r²SCAN+rVV10 run on initially bare Si0.5Ge0.5(100), with buckled dimers (p(2×2)), after adsorbing 8.2 F per nm², A = 1.23 nm² per surface cell (remark: a rebuilt layer, which a real surface needn't reach; from a provisional projection; one random arrangement of the alloy) finished: avg. ICOHP of intact Si–Ge/Si–Si back bonds, before modification, surface Si binding 2 added F = -5.50 eV, ICOHP_avg of unbroken back bonds to Ge and Si (modified surface, surface Si bonded to 2 added F) = -5.68 eV